Simulation summary

Crystal  Case  Theory  Remark  0/-1 trap level above the silicon valence band edge [eV]  -1/-2 trap level above the silicon valence band edge [eV]
interstitial O near the interface of SiO2 on Si(001) (model 2)  5.7 Å into the amorphous SiO2 from interface 2, bonded to 1 O + 1 Si at charge 0, bonded to 2 Si at charge -2  DFT (r2SCAN)  one site in one model; a metastable level in HSE06; the same calculation in HSE06 missed its lab check  0.46  0.08